{"formula": "ZrV3P2", "sg": "I4mm", "xc": "HSE12s", "atomic volume [Å³/atom]": 13.9}
{"formula": "tetragonal BaIn2Sb", "sg": "P4mm", "xc": "SCAN+rVV10", "atomic volume [Å³/atom]": 32.9}
{"formula": "L12 TiRh3", "case": "+1.5% axial strain in the [001] direction", "xc": "rSCAN", "near-Fermi-level density of states (DOS, window half-width ≈ 0.2 eV) [states/eV per atom]": 0.879, "average band velocity magnitude at EF [10⁵ m/s]": 4.217, "strain energy per atom [meV atom⁻¹]": 2.448, "uniaxial stress (tension positive) [GPa]": 3.918}
{"formula": "B7P4Sb3", "sg": "R3m", "xc": "r2SCAN", "frequency of the lowest Γ-point optical mode (negative values denote imaginary frequencies) [cm-1]": 65.33}